Calculated properties

When Ga2NAs (11-20) (space group R3m) (5.4 Å film) is calculated with DFT-r2SCAN, the average nearest-neighbor distance ⟨dNN⟩ is 2.040 angstrom, the distance between the top and bottom atomic planes of the slab is 4.535 angstrom and the min. internuclear distance is 1.869 angstrom.